{"compound": "NiIr3Si2", "space_group": "Pmc21", "method": "r2SCAN", "nearest neighbours (Ir–Si) [Å]": 2.35, "nearest neighbours (Ni–Si) [Å]": 2.46}
{"compound": "Ba6Pd2S", "space_group": "P21/c", "method": "r2SCAN", "nearest neighbours (Ba–S) [Å]": 3.09, "nearest neighbours (Ba–Pd) [Å]": 3.14}
{"compound": "BaNiIn3", "space_group": "I4mm", "method": "r2SCAN", "nearest neighbours (Ni–In) [Å]": 2.58, "nearest neighbours (Ba–In) [Å]": 3.52}
{"compound": "ordered Na0.5Li0.5H", "space_group": "R-3m", "method": "r2SCAN", "nearest neighbours (Li–H) [Å]": 2.14, "nearest neighbours (Na–H) [Å]": 2.31}
{"compound": "Cs5HBr4", "space_group": "I4/mmm", "method": "r²SCAN+rVV10", "nearest neighbours (Cs–H) [Å]": 3.30, "nearest neighbours (Cs–Br) [Å]": 3.51}
{"compound": "CsLaFeS3", "space_group": "P21/m", "method": "r²SCAN+rVV10", "nearest neighbours (Fe–S) [Å]": 2.28, "nearest neighbours (La–S) [Å]": 2.85, "nearest neighbours (Cs–S) [Å]": 3.51}
{"compound": "C22H27Cl2NPb", "space_group": "C2", "method": "r²SCAN+rVV10", "nearest neighbours (H–C) [Å]": 1.08, "nearest neighbours (C–C) [Å]": 1.39, "nearest neighbours (N–C) [Å]": 1.49, "nearest neighbours (Pb–C) [Å]": 2.22, "nearest neighbours (H–Cl) [Å]": 2.54}
{"compound": "Ti5NbSn2", "space_group": "I4/mmm", "method": "r2SCAN", "nearest neighbours (Ti–Nb) [Å]": 2.88, "nearest neighbours (Ti–Sn) [Å]": 2.88, "nearest neighbours (Ti–Ti) [Å]": 2.88}